DFT results

Q: What does r²SCAN give for a (010)-oriented BeSi3As2 surface (space group #36)?
A: The surface formation energy is 0.5 J m⁻².

Q: What does r2SCAN+rVV10 give for Zr6TlAl6C9Sb2 (space group #164)?
A: The theoretical density is 5.98 g/cc, the signed distance to the hull of all other phases (positive above) is 40 meV atom⁻¹, the crystal binding energy relative to isolated atoms is 6.26 eV per atom and the electronic DOS g(E_F) is 0.21 per eV per atom.

Task: estimate the HSE result for CsAlSb4 (space group #62).
Answer: theoretical minimum direct band gap 0.89 eV and theoretical density 4.91 g/cc

Q: What does r2SCAN+U+rVV10 give for Ag2CuO4 (space group #88)?
A: The formation energy from the elements is -0.3 eV per atom.

Q: What does r²SCAN give for a (111)-oriented nickel surface (space group #225)?
A: The surface formation energy is 2.1 J m⁻².
Experiment gives Ni (Fm-3m) a mean surface energy of 2.28 J/m² (crystal-vapor).

Task: estimate the r²SCAN result for a (01-11)-oriented SrZr2CN2 surface (space group #164).
Answer: surface formation energy 1.3 J m⁻²

Task: estimate the r²SCAN result for AgCu6O8 (space group #31).
Answer: cell volume per atom 12 Å³ per atom

Task: estimate the r²SCAN result for a (001)-oriented Be2SiS2Br4 surface (space group #43).
Answer: surface formation energy 0.0 J m⁻²

Q: What does r²SCAN give for Sr4Be4Ge19 (space group #217)?
A: The net spin moment is 0.0 Bohr magnetons per atom.

Q: What does r²SCAN give for Mn3WN4 (space group Pmn21)?
A: The formation energy from the elements is -0.6 eV per atom.

Task: estimate the r²SCAN result for a (001)-oriented YSc4O6 surface (space group #63).
Answer: vacuum work function 3.7 eV

Task: estimate the r²SCAN result for a (130)-oriented Sc7O6N2 surface (space group #63).
Answer: surface formation energy 1.4 J m⁻²